Simulation summary

Within DFT (r2SCAN), ZrAgIn$_{2}$ (P4/mmm) is found to have an enthalpy of formation of -0.3 eV/atom.